Calculated properties

Compound & Space group & Method & Calculated band gap [eV] \\
\hline
aluminum tantalum tungsten oxide (AlTaWO$_6$) & Cmmm, #65 & HSE06 & 0.57 \\
zinc beryllium sulfide (Zn$_3$BeS$_4$) & R3m, #160 & HSE06 & 3.83 \\
lithium niobium oxide (LiNb$_5$O$_8$) & P2$_1$/c, #14 & HSE06 & 0.23 \\
PtSb2(PO4)2(P2O7)2 & R-3 & HSE06 & 2.53 \\
CdBeSe2 & Pna21 & HSE06 & 2.82 \\
Al$_2$Zn$_3$LiCsTe$_7$ & P222$_1$, #17 & HSE06+D3 & 1.62 \\
Ag$_3$SiO$_4$ & P4/nmm, #129 & r²SCAN & 0.00 \\
Ag23CdTcSb7O32 & C2 & r2SCANh & 0.64 \\